| compound | system | method | remark | segregation energy from a substitutional site in bulk Mo (negative if bound) [eV] |
|---|---|---|---|---|
| Bi at the Σ19 (116)[1-10] symmetric tilt grain boundary in bcc Mo | substituting for Mo 1.6 Å from the boundary plane, one solute atom per 0.61 nm² | r2SCAN | this method missed its lab check | -1.98 |
| Bi-segregated Mo(110)/TiN(001) coincidence interface | solute in place of Mo, 3.2 Å away from the interface plane, areal density one solute per 0.84 nm², 12:10 cell matching, rotation angle 26.2°, TiN in-plane strains of -1.9% and -4.1% | r2SCAN | not checked against measurements; an idealized interface, with no sites tried inside the TiN | -1.21 |